Ga₃BN₄ (Cm), start: r²SCAN, carriers: holes
functional: G0W0 from r2SCAN
hole mass by G0W0, in the lightest direction: 0.35 mₑ
hole mass by G0W0, in the heaviest direction: 2.29 mₑ
assured density-of-states mass of the holes by G0W0: 1.15 mₑ
complexity factor of the holes by G0W0: 1.8
assured complexity factor of the holes by G0W0: 1.8